Compound  System  Functional  Remark  Lowest principal value of the saddle's elastic dipole less the ground state's orientation average (positive if it expands the crystal) [eV]  Middle principal value of the saddle's elastic dipole less the ground state's orientation average (positive if it expands the crystal) [eV]  Highest principal value of the saddle's elastic dipole less the ground state's orientation average (positive if it expands the crystal) [eV]
hexagonal GeO2  Pt_i migration, path: the lowest for long-range travel along one line, charge 0  HSE06  a rival form or path lies close; not checked against measurements  -4.9  0.0  3.8